First-principles data

reaction Si(CH3)2(N(C(CH3)(NCH3))(CH3))* → Me-amd* + Si(CH3)2* on Ru(0001), Me-amd: N,N'-dimethylacetamidinate by r2SCAN+rVV10//rev-vdW-DF2 (remark: not checked against measurements) -> reaction energy with each species adsorbed separately -0.22 eV
adsorbate reaction SiCH3* + H* ⟶ CH4* + Si* on the (110) surface of molybdenum by optB88-vdW//rev-vdW-DF2 (remark: not checked against measurements) -> reaction energy with each species adsorbed separately 0.71 eV